When the (11-20) surface of YCu2As2 in P-3m1 (4.0 Å film) is calculated with N12 (remark: doubtful: it includes the strain energy of another functional's geometry), the surface energy is 0.76 J m⁻².

When the (101) surface plane of CuAl2Se4 in I-42m (film 19.1 angstroms in thickness) is calculated with r2SCAN, the surface energy is 0.63 J m⁻².

When the (001) surface plane of Mg5In6Ga in Immm (film 20.2 angstroms in thickness) is calculated with PBEsol, the surface energy is 0.66 J m⁻².

When the (010) surface plane of MgCdO2 in Pmmn (film 4.5 angstroms in thickness) is calculated with MACE-MPA-0 (machine-learned potential), the surface energy is 0.59 J m⁻².

When the (010) surface plane of Sc2Ni2Si in C2/c (film 7.5 angstroms in thickness) is calculated with vdW-DF3-opt2 (remark: doubtful: it includes the strain energy of another functional's geometry), the surface energy is 1.91 J m⁻².

We ran PBEsol on the (111) surface of Pd3Ag in Pm-3m (6.8 Å film) and found that its surface energy is 1.51 J m⁻².

When the (001) surface plane of Pd3AsSe in C2/m (film 12.8 angstroms in thickness) is calculated with OFR2 (remark: doubtful: it includes the strain energy of another functional's geometry), the surface energy is 0.55 J m⁻².

When the (110) surface plane of NbPt3Al2 in P4/mmm (film 8.0 angstroms in thickness) is calculated with PBEsol, the surface energy is 1.95 J m⁻².

When the (110) surface of YbB6 in Pm-3m (11.6 Å film) is calculated with PBEsol, the surface energy is 3.26 J m⁻².

When the (001) surface of CoPSe in P213 (11.0 Å film) is calculated with r2SCAN+rVV10, the surface energy is 1.41 J m⁻².

We ran PBEsol on the (010) surface plane of YMoN3 in Pmc21 (film 11.8 angstroms in thickness) and found that its surface energy is 1.00 J m⁻².

When the (111) surface plane of Sr2RuH6 in Fm-3m (film 13.0 angstroms in thickness) is calculated with r2SCAN, the surface energy is 0.54 J m⁻².

When the (010) surface plane of KCNS in Pbcm (film 6.6 angstroms in thickness) is calculated with vdW-DF-C09 (remark: doubtful: it includes the strain energy of another functional's geometry), the surface energy is 0.35 J m⁻².

When the (100) surface plane of MgZn2S3 in I-4m2 (film 7.7 angstroms in thickness) is calculated with AM05 (remark: doubtful: it includes the strain energy of another functional's geometry), the surface energy is 0.52 J m⁻².

When the (100) surface plane of BaPd2InGe in P4/nmm (film 9.0 angstroms in thickness) is calculated with r2SCAN+D3(BJ)-ATM, the surface energy is 0.93 J m⁻².

We ran AM05 on the (11-20) surface plane of ScInS2 in P63/mmc (film 5.5 angstroms in thickness) (remark: doubtful: it includes the strain energy of another functional's geometry) and found that its surface energy is 0.66 J m⁻².

When the (100) surface of FeAuZn in P4/nmm (11.8 Å film) is calculated with HSE06 (remark: doubtful: it includes the strain energy of another functional's geometry), the surface energy is 1.26 J m⁻².

When the (110) surface of Ru3PtGeSi3 in P4mm (6.3 Å film) is calculated with r2SCAN+SOC (remark: doubtful: it includes the strain energy of another functional's geometry), the surface energy is 1.02 J m⁻².

We ran r2SCAN+SOC on the (010) surface plane of Pd6ZnIn5 in C2/m (film 6.8 angstroms in thickness) (remark: doubtful: it includes the strain energy of another functional's geometry) and found that its surface energy is 0.84 J m⁻².

When the (101) surface of Cs2PoCl2Br4 in I4/mmm (6.3 Å film) is calculated with HISS+SOC (remark: doubtful: it includes the strain energy of another functional's geometry), the surface energy is 0.05 J m⁻².

When the (10-11) surface plane of ZrCr6Ge6 in P6/mmm (film 11.5 angstroms in thickness) is calculated with r2SCAN+rVV10 (remark: doubtful: it includes the strain energy of another functional's geometry), the surface energy is 2.09 J m⁻².

When the (100) surface plane of Mg3Ir2Cu in Cmmm (film 6.4 angstroms in thickness) is calculated with PET-MAD-S 1.6 (machine-learned potential), the surface energy is 1.72 J m⁻².

We ran PET-OMat-S (machine-learned potential) on the (11-20) surface plane of SrIr2CuGa4 in R-3m (film 6.3 angstroms in thickness) and found that its surface energy is 0.88 J m⁻².

We ran rev-vdW-DF2 on the (100) surface plane of IrRh3 in I4/mmm (film 7.6 angstroms in thickness) (remark: doubtful: it includes the strain energy of another functional's geometry) and found that its surface energy is 3.01 J m⁻².

We ran HISS on the (010) surface plane of Cs2Se in Fdd2 (film 4.8 angstroms in thickness) (remark: doubtful: it includes the strain energy of another functional's geometry) and found that its surface energy is 0.06 J m⁻².

When the (11-20) surface plane of In3AlAs4 in P3m1 (film 4.2 angstroms in thickness) is calculated with r2SCAN, the surface energy is 0.47 J m⁻².

We ran PET-OMat-S+D3(BJ) (machine-learned potential) on the (100) surface plane of AgHg2BSe4 in I-4 (film 11.5 angstroms in thickness) and found that its surface energy is 0.58 J m⁻².

We ran r2SCAN on the (10-10) surface plane of ScNi2Sb in P63/mmc (film 3.6 angstroms in thickness) and found that its surface energy is 1.93 J m⁻².

We ran SevenNet-0 (machine-learned potential) on the (100) surface plane of YCuBC in P4/nmm (film 5.3 angstroms in thickness) and found that its surface energy is 1.55 J m⁻².

When the (010) surface plane of FePd5 in Cmmm (film 11.4 angstroms in thickness) is calculated with HSE06 (remark: doubtful: it includes the strain energy of another functional's geometry), the surface energy is 1.42 J m⁻².

When the (110) surface of FePdAl2 in P4/mmm (4.1 Å film) is calculated with r2SCAN (remark: doubtful: it includes the strain energy of another functional's geometry), the surface energy is 1.55 J m⁻².

When the (110) surface plane of Co2Ni3Al2 in C2/m (film 9.8 angstroms in thickness) is calculated with PBEsol, the surface energy is 2.58 J m⁻².